DFT results

[rev-vdW-DF2] α-cristobalite SiO2(101) with 4.9 single silanols per nm², band of the Si-O stretch of OH bonded to Si (mixed with the motion of the slab's own bonds; 3 modes per cell) at the reacting site after the step O-HfCl3* + HCOOH → O-HfCl2(O2CH)* + HCl (earlier: HfCl4 binds at O-H and loses Cl as HCl), 1.6 nm² cell (remark: the product may have lower forms): bond length averaged over the stretching bonds = 1.632 Å